DFT (r2SCAN) run on monoclinic Na₂Li₂ZrS₃O in Cm finished: mean electron mass = 1.49 m_e
DFT (r2SCAN) run on Fr2RbSb in P63/mmc, (0001) surface, 12.0 Å film finished: electron affinity = 1.5 eV
PET-MAD-S 1.6 (machine-learned potential) run on tetragonal Hf₂ZrIn₄ in P4/mbm finished: elastic constant C44 = 37.82 GPa, highest zone-centre vibration of the computed cell = 183.2 cm⁻¹, energy of mixing from Hf3In4 and Zr3In4 in the P4/mbm structure = 6.296 meV/atom, Poisson's ratio (Hill average) = 0.269, longitudinal speed of sound in a polycrystal = 3.919 km/s, transverse speed of sound in a polycrystal = 2.204 km/s
DFT (r2SCAN) run on trigonal ordered Mg₀.₅Zn₀.₅O in P3m1 finished: lattice constant a = 3.261 Å, lattice constant c = 5.127 Å
DFT (LDA) run on cubic TiPdCuIn in F4̄3m, (110) surface, 11.1 Å slab (remark: doubtful: it includes the strain energy of another functional's geometry) finished: surface energy = 1.8 J/m2
PET-MAD-S 1.6 (machine-learned potential) run on Hf5TiN6 in P-6m2, Sn substituting for Ti, 1 in 4 finished: substitution energy = 6.4 eV
r²SCAN+rVV10 run on orthorhombic TiSnTe₄ in Cmc2₁ finished: volume = 30 Å³/atom
DFT (r2SCAN) run on FeNiSb6 in C2/m, neutral Sb vacancy (site 3 of 4), 32-atom cell, from the pure elements finished: defect formation energy = 2.8 eV
hybrid DFT (HSE06) run on tetragonal MgTiTa in P4/nmm, Sc substituting for Ta, 1 out of 8 finished: density of states within about 0.4 eV of the Fermi level = 0.687 states/eV per atom
N12 run on monoclinic AgAuS₂ in C2/m, neutral Au vacancy defect, 36-atom cell, chemical potentials of the pure elements (remark: doubtful: it includes the strain energy of another functional's geometry) finished: defect formation energy = 2.2 eV
rev-vdW-DF2 run on triclinic Sb₆Se₄S₂Te₃ in P1̄ finished: volume = 28 Å³/atom
SG4 run on orthorhombic SrGa₂Te₄ in Cccm, Ba substituting for Sr, 1 out of 4 (remark: doubtful: it includes the strain energy of another functional's geometry) finished: substitution energy = -0.3 eV